Computed values

* bare Cu(111), Cl atom (bonded to Sb) of intact adsorbed SbCl3, coverage 1.14 per nm²: r2SCAN+rVV10 (remark: at best metastable, as a reacted form is lower) bond length Cl-Sb 2.40 Å, height above the adsorbate-free surface's top heavy atom 4.8 Å